formula  symmetry  case  method  net magnetic moment μ [μB per atom]
V₃MnLi₂O₈  P6₃mc, No. 186  +4.5% shear strain between [1-100] and [0001]  DFT-PBE  0.57
Cr₄AlCuS₈  F-43m, No. 216  +1% biaxial strain in the (111) plane  DFT (LDA)  0.85